MACE-MPA-0 (machine-learned potential) predicts that Cu2SiSe3(100) surface [Cmc21] (17.2 Å thick film) has a surface formation energy of 0.20 J m-2.

HSEsol predicts that CoSrSi(100) surface [P4/nmm] (3.9 Å thick film) has a work function φ of 3.95 eV.